DFT results

Task: estimate the DFT (PBEsol) result for Cu3AgBi2O8 in P-1.
Answer: mean distance from Ag to its 4 nearest neighbours 2.045 Å